DFT results

formula; space group; theory; result
Rb2Pd3Se4; Fddd; r2SCAN+rVV10; "electric field gradient Vzz at Rb -2.62 ×10²¹ V/m²; EFG asymmetry (Rb) 0.83; magnitude of the Rb quadrupole coupling constant 8.45 MHz; highest nuclear quadrupole resonance frequency of rubidium 4.69 MHz; electric field gradient Vzz at Se -2.20 ×10²¹ V/m²; EFG asymmetry (Se) 0.94"
copper zinc hafnium sulfide (Cu2ZnHfS4); I-42m; r2SCAN meta-GGA; "theoretical minimum direct band gap 1.47 eV; theoretical band gap with SOC 1.42 eV"
Mo3Al2GeSi3; C2; HSE06 hybrid DFT; theoretical energy band gap 0.00 eV
NaPbYF6; P42nm; r2SCAN meta-GGA; effective mass of holes in the a–b plane 2.2 m0